Simulation summary

rev-vdW-DF2//r2SCAN+rVV10 gives the reaction PH3(g) → PH2* + H* (dissociative adsorption; PH2 goes to the Si atom and H to the C atom) at an atom of a step's edge and the lower terrace's nearest (bare C and bare Si) on otherwise H-covered 4H-SiC(0001) with bilayer steps (2.62 nm² cell) (remark: r2SCAN+rVV10 missed its lab check on barriers) an activation barrier from the adsorbed state of 0.11 eV, a relative energy of the transition state (zero = separated reactants) of -1.36 eV and a reverse activation energy of 2.14 eV.
r2SCAN gives Mo at the symmetric (11-24)[1-100] tilt GB in Ru (hcp) (substitutional at Ru site, 3.1 solute atoms/nm²) a minimum Mo-Ru distance of 2.59 Å, a Bader charge qB of the Mo impurity of 0.84 e and an increase in normal expansion over the pure, solute-free grain boundary of 0.01 Å.
r2SCAN+rVV10 gives tetragonal (P42/nmc) Hf0.5Zr0.5O2 with La on 12.5% of the cation sites and compensating vacancies on 3.12% of the O sites (clamped to the polar phase's (111) plane at -2% biaxial strain, in its own lowest orientation, one quasi-random Hf14Zr14La4O62 cell) (remark: the tetragonal cell is distorted, and is tetragonal only on average) a CN_eff(La) of 7.6, a mean bond length at La sites of 2.442 Å, a CN_eff(Hf) of 6.6, a mean bond length at Hf sites of 2.130 Å, a CN_eff(Zr) of 6.7 and a mean bond length at Zr sites of 2.147 Å.
r2SCAN+rVV10//rev-vdW-DF2 gives the reaction CH3CH2CHC* → CH3CHCHC* + H* on Al-terminated θ-CuAl2(001) (remark: not checked against measurements) a reaction energy with each species adsorbed separately of 0.36 eV.
r2SCAN gives an O atom (bonded to 2 In and 2 Zn at 2.00 to 2.25 Å) in non-crystalline In-Zn oxide of metal composition In:Zn = 1:1 (undefected host, quenched structure no. 4) (remark: such values missed their lab check; a learned potential made the glass) a nuclear quadrupole coupling constant C_Q of ¹⁷O of -1.11 MHz and an asymmetry parameter of the nuclear quadrupole interaction of 0.81.
r2SCAN+rVV10 gives the reaction Si-Si + HF → Si-F + H-Si of one molecule with one Si-Si bond in silicon-rich a-SiN:H ([H] = 13 at.%, cell composition Si₅₂N₅₆H₁₆) (at one 2.33 Å bond picked as typical, with the attacked Si bonded to 3 N and 1 Si, and the leaving Si to 2 N and 2 Si at angles of 102°, 111° and 134° to the bond, with the molecule beside it, before it reacts) (remark: the glass is a bond-switching model) a separation between the attacked Si and the departing Si of 2.38 Å, a d(Si–F) between the attacked atom and the F from the molecule of 3.46 Å, a separation of the migrating hydrogen from the molecule-derived fluorine of 0.97 Å and a Si(leaving)–H(transferred) distance of 2.53 Å.
r2SCAN with HSE06 band edges gives Nb_Si in tetragonal ordered Ge₀.₂₅Si₀.₇₅ (P-4m2, tetragonal) (at the 2g position of the ordered alloy, a site surrounded by 2 Si and 2 Ge atoms at 2.38 Å on average, under growth where the defect forms most readily, with Nb and Si chemical potentials of -1.6 and 0 eV relative to their elemental values) (remark: the defect may not keep this charge in a larger cell; not checked against measurements) an energy of formation for net charge -2 with the electron chemical potential at the VBM of 6.87 eV.
r2SCAN with HSE06 band edges gives Alᵢ in ferroelectric orthorhombic ZrO₂ (remark: a lower state may be missing; a further charge may be stable) a highest thermodynamically stable charge state of 3 e and a lowest stable charge state q of -1 e.
PBEsol on r2SCAN geometries predicts that Coᵢ in hexagonal AlTi₂C (P6₃/mmc, hexagonal) has a local magnetic moment on Co of 0.0 Bohr magnetons.
DD-PBE0 gives O at an interstitial site in amorphous InGaZnO₄ formed by cooling at 3 K/ps (at a site where it rests at charge 0 as a peroxide ion, with O bonded to Ga at 1.98 Å, In at 2.39 Å, In at 2.48 Å, and O bonded to Zn at 2.09 Å, Zn at 2.12 Å, Ga at 2.13 Å) (remark: a learned potential made the glass; not checked against measurements, and a related check on crystals missed; a single hole may be bound too weakly; one site in one model; includes a lasting rearrangement of the glass) an E_CBM - E(2-/-) of 1.63 eV and an E(2-/-) - E_VBM of 1.96 eV.
optB88-vdW//rev-vdW-DF2 gives the reaction SiFCH3* → CH3* + SiF* on Si-terminated Mo3Si(110) (remark: not checked against measurements) a reaction energy with each species adsorbed separately of 0.20 eV.
r2SCAN+rVV10 gives the reaction [C7H5O]* + Mo(CO)6 → [C7H5O]Mo(CO)5* + CO at a full inhibitor layer of benzaldehyde (bound by benzaldehyde → C7H5O* + ½ H2; 2.0 per nm²) on bare W(110) (1.48 nm² cell) a reacting Mo-O distance at the transition state of 2.94 Å and a reacting Mo-C distance at the transition state of 3.15 Å.
r2SCAN ΔSCF on r2SCAN+rVV10 geometries predicts that a C atom (bonded to 3 H and C) of intact adsorbed Si(nPr)(OMe)3 on dried amorphous SiO2, with strained, exposed Si and 1.4 free OH per nm² (coverage 0.69 per nm²) (remark: its lab check passed, but had no case like this; one small patch, and a learned potential made the glass; the surface is metastable, as it has a lower form) has an EB(C 1s) (adsorbate-free surface E_vac = 0, calibrated to one experimental line) of 291.01 eV.
PBEsol predicts that wurtzite AlN with Y on 8.33% of the cation sites ((0001) film at +3% biaxial strain, one quasi-random Al44Y4N48 cell, single domain) (remark: the same calculation in r2SCAN+rVV10 missed its lab check) has an effective thin-film piezoelectric coefficient d33,f (substrate-clamped, along the surface normal) of 10.82 pm/V.
LDA predicts that TiO₂:Ga (rutile, 2 Ga_Ti + 1 V_O in 24 f.u.) (lowest arrangement found, stress-free, space group Amm2, the ideal rutile cell's axes a ≤ b, single domain at 0 K and fixed strain) (remark: the same calculation in r2SCAN+rVV10 missed its lab check; functionals disagree over twofold along one direction; the cell is polar, so this may be a frozen ferroelectric's response; undoped rutile TiO2 comes out much too soft) has a smallest principal value of the zero-frequency dielectric tensor of 113, a second-largest eigenvalue of the total (electronic + ionic) dielectric tensor of 147 and an ε_static (largest eigenvalue) of 306.
rev-vdW-DF2//r2SCAN+rVV10 predicts that Sn(NMe2)4 adsorbed on β-Si3N4(0001) with 6.0 NH2 and 6.0 NH per nm² (coverage 0.67 per nm², intact) (remark: not checked against measurements) has an adsorption energy, defined as E(adsorbate/surface) − E(surface) − E(free adsorbate) of -0.79 eV.